{"formula": "V-doped 3C-SiC (F-43m) with 6.25% of the Si sites substituted (3.0×10²¹ cm⁻³)", "case": "regular array of uncharged dopant atoms, r2SCAN-optimized cell of the undoped host, site point group -42m, spin-orbit effects omitted", "xc": "HSE06 on r2SCAN geometries", "remark": "not checked against measurements; another form is close in energy, and other methods may prefer it", "share of the conduction band edge on V [%]": 13, "spin splitting of the conduction band edge (minority minus majority) [eV]": 0.037}
{"formula": "3C-SiC:V (F-43m, 1.56% of Si sites, [V] = 7.6×10²⁰ cm⁻³)", "case": "regular array of uncharged dopant atoms, r2SCAN-optimized cell of the undoped host, site point group -42m, spin-orbit effects omitted", "xc": "TASK on r2SCAN geometries", "remark": "not checked against measurements; another form is close in energy, and other methods may prefer it", "share of the conduction band edge on V [%]": 5.2, "spin splitting of the conduction band edge (minority minus majority) [eV]": 0.024}